ScSn2SbS6 in P1 by rev-vdW-DF2 => average volume per atom 23.5 A^3/atom
Pd-Tl compound Pd₃Tl in P6₃/mmc by DFT-LDA => K_0 183 GPa
MgInO₂ (magnesium indium oxide) in P4₂/mmc by r2SCAN meta-GGA => E_f -1.94 eV atom⁻¹
Nb-Mn-Be-Al compound Nb₈Mn₁₂Be₃Al in P2/m, (201) slab by r2SCAN meta-GGA => surface energy σ 2.51 J/m^2
CuGe₃ (copper germanide) in P3̄m1 by r2SCAN meta-GGA => E_f 0.07 eV atom⁻¹
Ni₇Fe₁₀O₂₄ (nickel iron oxide) in P3m1 by r2SCAN meta-GGA => average volume per atom 10.3 A^3/atom
HgC₆As in P3 by r2SCAN+rVV10 => E_f 0.06 eV atom⁻¹
Ti-Nb-Mn-Sn compound TiNb₅Mn₉Sn₅ in I4̄ by r2SCAN meta-GGA => K_0 113 GPa
1T-titanium diselenide in P3̄m1 by r2SCAN+rVV10 => E_f -1.30 eV atom⁻¹
Ag22Cd17S8 in P-4m2 by r2SCAN+rVV10 => average volume per atom 20.5 A^3/atom
BaTl₂GeTe₄ in P4̄2₁c by r2SCAN meta-GGA => average volume per atom 35.8 A^3/atom
Be₃CrMo₂N₆ (beryllium chromium molybdenum nitride) in Cm by HSE06 hybrid DFT => calculated E_gap 1.17 eV